Calculated properties

## α-aluminum oxide, interstitial O paired with La replacing Al (O$_{\mathrm{i}}$–La$_{\mathrm{Al}}$), C1 geometry, q = 0
PBEsol at r²SCAN's lattice results
O–O bond length at the defect: 1.430 angstrom